Simulation summary

formula & symmetry & functional & result \\
\hline
CdMg3O6Zn2 & No. 156 & r2SCAN meta-GGA & E_form -2.1 eV per atom \\
InLiS2 & No. 166 & r²SCAN+rVV10 & electron effective mass 0.46 m_0 \\
ScAl3N4 & Amm2 & PET-MAD-S 1.6 (machine-learned potential) & atomic volume 11 Å3/atom \\
HgPb6Te7 & No. 139 & HISS+SOC & calculated direct band gap 0.338 eV \\